## rhombohedral SnSi$_3$Ge$_4$ in R3m
HISS+SOC results
calculated min. direct gap: 0.549 eV

## tetragonal CaPb$_2$SnTe$_4$ in P4/mmm
DFT-HSE06 results
formation energy: -0.75 eV atom⁻¹

## Y2ZnIn in P4/mmm, -2.4% uniaxial strain along [001]
HISS results
D(E) averaged from about 0.2 eV below to about 0.2 eV above E$_F$: 0.477 states/eV per atom
average Fermi velocity: 5.021 10⁵ m/s
E$_{strain}$: 3.437 meV per atom
uniaxial stress (tension positive): -1.905 GPa

## Hf3Mo2Pd in P4/mmm
r2SCAN-L results
D(E) averaged from about 0.2 eV below to about 0.2 eV above E$_F$: 0.972 states/eV per atom